Formula; Space group; Case; expt.; Functional; Remark; Result
TiTaGe2; Amm2; (010) surface, 6.0 Å film; -; PET-OMat-S (machine-learned potential); doubtful; surface energy 1.40 J m-2
Li₂Pd₇Pt₅Cd₂; I-42m; -; -; GGA-PBE; doubtful: it includes the strain energy of another functional's geometry; enthalpy of formation -0.26 eV/atom
ZrTi₂N₂O; I4mm; -; -; GGA-PBE; -; theoretical band gap 0.00 eV
Sb4As3Br3; C2/m; sheet, 1 layer; -; PBE+D3(BJ); -; enthalpy of formation -0.16 eV/atom
TaSi₄C₅; P3m1; neutral V_Si (site 2 of 4), 40 atoms per supercell, pure elements as reference; -; SevenNet-l3i5 (machine-learned potential); -; defect formation enthalpy ΔH_f 5.80 eV
GaAl₅N₆; Cm; neutral Gaᵢ, 36 atoms per supercell, pure elements as reference; -; r²SCAN; -; defect formation enthalpy ΔH_f 10.29 eV
hexagonal Rb₃Sb; -; (0001) face, d_slab = 22.3 Å; bulk Rb3Sb (β, cubic): band gap 1.0 eV; GGA-PBEsol; -; theoretical band gap 0.20 eV
Cu2O; Pn-3m; -; band gap 2.2 eV (direct); HSE03; -; theoretical direct band gap 1.655 eV
GaAlNAs; R3m; Hg substituting for Al, 1 in 7; -; GGA-PBEsol; -; substitutional energy 0.96 eV
FeNiB₂; C2/m; neutral Nᵢ, 24 atoms per supercell, pure elements as reference; -; PET-OMat-S (machine-learned potential); -; defect formation enthalpy ΔH_f 3.86 eV
Ni₄GeSi; Pmn2₁; (010) face, d_slab = 5.0 Å; -; r²SCAN; -; mean density of states in a window of roughly ±0.2 eV centred on E_F 0.734 states/eV per atom
LaLuO₃; Pnma; Cl_O (4-fold site), 8.33% Cl substitution; -; DFT-LDA; doubtful; "net magnetic moment of the simulation cell (spin only) 0.000 μ_B; maximum local spin moment 0.000 μ_B"